Formula & Symmetry & System & Functional & Remark & Result \\
\hline
clean W(110) surface & - & surface W atom (bonded to H and 10 W; level with the adsorbate-free surface's top heavy atom; one of 6 alike) beside reacted GeH4 (split into GeH (on W) and 3 × H (on W)), adsorbed at a surface density of 0.88 × 10¹⁴ per cm² & r²SCAN+rVV10 & other products may be lower & bonded W–H distance 2.04 Å; shortest W–W bond length 2.69 Å; maximum bond distance r_max(W–W) 3.16 Å \\
gaseous Pt(triaz)2 & - & triaz: 1,3-diisopropyltriazenido & PBE0-D3(BJ) & - & total dipole moment 0.06 D; highest occupied molecular orbital (HOMO) energy -5.40 eV; theoretical energy difference between the LUMO and the HOMO 4.32 eV; vibrational zero-point energy 1078.9 kJ/mol; standard entropy S° at 298 K 671 J/(mol K); calculated harmonic wavenumber of the strongest IR absorption band 1420 cm⁻¹ \\
amorphous TiO2 surface bearing 4.1 OH groups per nm² & - & reaction [C2H5O]* + Hf(NMe2)4 → NMe2* + [C2H5O]Hf(NMe2)3 (Hf(NMe2)4 = tetrakis(dimethylamido)hafnium) at a full inhibitor layer of ethanol (bound by EtOH + OH* → C2H5O* + H2O; 4.1 per nm²), 1.46 nm² surface unit cell, gas-phase pressure of 10 Pa & transition-state theory on r²SCAN+rVV10 & not checked against measurements; no saddle was found; one patch of a glass that a learned potential made; the products lie above the transition state; with estimated vibrations & log10 γ (γ = reaction probability per collision) at 250 °C -0.3 \\
hydrogen-containing amorphous carbon (36 at.% H, cell formula C96H54) & - & reaction C=C + HF → C(F)-CH of one molecule with one C=C bond, at one 1.34 Å bond picked for a low transition state, with the attacked C bonded to 3 C, and the double bond's other C to 1 H and 2 C at angles of 116° and 128° to the bond & r²SCAN+rVV10 & this method missed its lab check on reaction energies; the glass is a bond-switching model & Δ_rG at 25 °C and gas partial pressures of 1 bar each -0.28 eV; Δ_rG at 400 °C and gas partial pressures of 1 bar each 0.33 eV; Δ_rG at 900 °C and gas partial pressures of 1 bar each 1.14 eV \\
amorphous In-Zn oxide (In:Zn = 1:3) & - & Zn atom (bonded to 4 O; 1.68 Å from the defect) at an O vacancy (charge +2; the missing O was bonded to 3 In and 1 Zn; nearest metals Zn at 1.7 Å, In at 2.6 Å, In at 2.7 Å, In at 2.8 Å and Zn at 3.2 Å) & DFT (r2SCAN) & such values missed their lab check; a learned potential made the glass; includes a lasting rearrangement of the glass & nuclear quadrupole coupling constant C_Q of ⁶⁷Zn 25.9 MHz; η (EFG) 0.21 \\
Al–Hg pair (neutral atoms, isolated) & - & lowest electronic state found, relative to the separated-atom limit & scalar-relativistic ωB97M-V & not checked against measurements & energy relative to the separated atoms at R = 1.2 Å 54.72 eV; energy relative to the separated atoms at R = 1.3 Å 36.06 eV; energy relative to the separated atoms at R = 1.4 Å 24.02 eV; energy relative to the separated atoms at R = 1.5 Å 16.07 eV; energy relative to the separated atoms at R = 1.6 Å 10.74 eV; energy relative to the separated atoms at R = 1.8 Å 4.665 eV \\
reorganized amorphous Al2O3 surface with F after removal of 5.4 O/nm² and addition of 2 F in place of each & - & 1.11 nm^2 surface supercell & r²SCAN+rVV10 & a rebuilt layer, which a real surface needn't reach; from a provisional projection; one patch of a glass that a learned potential made & mean F-Al ICOHP for added F bonded to 2 Al -5.07 eV; mean ICOBI per F–Al bond, added F with 2 Al neighbors 0.38 \\
organosilicate glass (SiCOH) with CH2 as a quarter of its bridges (modelled as Si32C16O48H32) & - & reaction Si-C + H2 → Si-H + H-C of one molecule with one Si-C bond, at one 1.87 Å bond picked for a low product, with the attacked Si bonded to 2 O and 2 C, and the leaving C to 2 H and 2 Si at angles of 107°, 111° and 116° to the bond & transition-state theory on r²SCAN+rVV10 & not checked against measurements; the glass is a bond-switching model; other bonds change too; may be several orders of magnitude too high; no tunnelling or back reaction & base-10 logarithm of the unimolecular rate constant in s⁻¹ for reaction of the pre-reactive complex at 25 °C -39.3; log10 of the reaction rate per bond in s⁻¹ at 25 °C, in equilibrium with the gas at 1 bar -41.0 \\
Mo(110) surface with a 1/2 ML (2×1) oxygen overlayer in threefold sites & - & surface Mo atom (bonded to O and 10 Mo, and to C of the adsorbate; 1.0 Å below the adsorbate-free surface's top heavy atom) beside intact adsorbed tricarbonyl(2,3-dimethylbutadiene)ruthenium, adsorbed at a surface density of 0.89 × 10¹⁴ per cm² & r²SCAN ΔSCF on r²SCAN+rVV10 geometries & its lab check passed, but had no case like this; at best metastable, as a reacted form is lower & BE(Mo 3d5/2) relative to the Fermi edge with single-line experimental calibration 228.26 eV; Mo 3d5/2 chemical shift referenced to the substrate's own Mo 3d5/2 line 0.36 eV; initial-state contribution to the Mo 3d5/2 core-level shift relative to the substrate peak 0.52 eV; Mo 3d5/2 XPS shift due to final-state effects, measured from the substrate's own peak -0.16 eV \\
gaseous HfI(NMe2)2 & - & name: bis(dimethylamido)iodohafnium & ωB97M-V//ωB97X-D3(BJ) & not checked against measurements & first vertical ionization energy 6.10 eV; ionization energy (adiabatic) 5.94 eV; electron affinity E(optimized neutral) − E(optimized anion) 0.53 eV \\
twinned bicrystal of MnP-type NiSi with nitrogen in the interstices of its (101) twin boundary & - & number of solute atoms per unit GB area = 1.98 nm⁻² & PBEsol + Landauer transport & the same calculation in r2SCAN missed its lab check on pure metals' clean boundaries; a lower structure may exist; may not be converged & solute-induced increase in specific grain boundary resistance 1.04 fΩ m²; specific resistance 2.64 fΩ m²; average electron reflection coefficient 62.6 %; Landauer conductance per unit area 0.2368 ×10¹⁵ S/m² \\
MgO & Fm-3m & N on O's site & hybrid DFT (HSE06) & a charge may not be stable; the carriers may be the host's own; not checked against measurements & most positive stable charge 3 e \\